Calculated properties

With hybrid DFT (HSE06), we obtain for Ag₂ZnAsS₄ (I4̄) (remark: doubtful: the cell's symmetry or starting geometry may have kept it from a lower structure) a density of states within about 0.4 eV of the Fermi level of 0.288 states/eV per atom.
Calculations on a neutral Sn vacancy (7-fold site) in Zr₂Ni₃Sn₂ (R3m) (supercell size: 28 atoms, reference: pure elements) with PET-OMAD-S (machine-learned potential) yield a formation energy of 2.6 eV.
With DFT (r2SCAN), we obtain for the (001) surface plane of rock-salt InSe (17.4 Å thick film) a density of states within about 0.2 eV of the Fermi level of 0.412 states/eV per atom.
Calculations on NbV₄Pt₅ (P4/mmm) with WC yield a density of states within about 0.4 eV of the Fermi level of 0.818 states/eV per atom.
Calculations on IrAg₂Zn₈ (Immm) with MVS yield a density of states within about 0.4 eV of the Fermi level of 0.242 states/eV per atom.
With DFT (r2SCAN), we obtain for the (001) surface of Ba3CaMg (Cmcm) (6.2 Å film) a calculated band gap of 0.0 eV.
With DFT-PBEsol, we obtain for a (100) film of BaSr8Ca4 (about 7 Å thick (on the ordered crystal's own axes), with Eu for the outermost Ca) a density of states within about 0.2 eV of the Fermi level of 1.258 states/eV per atom, a spin polarisation near the Fermi level of 14.67 % and a largest spin moment on one atom of 7.182 μB.
With hybrid DFT (HSE06), we obtain for a (110) film of CaMgY2 (about 8 Å thick (on the ordered crystal's own axes), with Na for the outermost Ca) a density of states within about 0.2 eV of the Fermi level of 0.979 states/eV per atom.
With rVV10, we obtain for PdTeO3 (P21/m) a calculated smallest direct gap of 0.868 eV.
With GAM, we obtain for the (110) surface plane of Fe₃Co₂ (P4/mmm) (7.9 Å thick film) a calculated band gap of 0.0 eV.
With r2SCAN+D3(BJ)-ATM, we obtain for Mo2V2S3Se5 (Pm) a density of states within about 0.4 eV of the Fermi level of 0.491 states/eV per atom.
Calculations on the (110) surface of Pt3Au (Pmmm) (9.1 Å film) with DFT-PBEsol yield a density of states within about 0.2 eV of the Fermi level of 1.539 states/eV per atom.